crystal	case	method	remark	C_Q (e²qQ/h) of ¹⁷O [MHz]	asymmetry parameter of the nuclear quadrupole interaction
low-density a-InGaZnO4 (ρ = 5.24 g/cm³)	O atom (bonded to 4 Zn at 1.88 to 2.06 Å), defect-free quenched configuration #5	r2SCAN	such values missed their lab check; a learned potential made the glass	1.18	0.33